First-principles data

Pt₃Pd (Cmmm) by AM05 → DOS within ~0.2 eV of E_F 1.824 states/eV per atom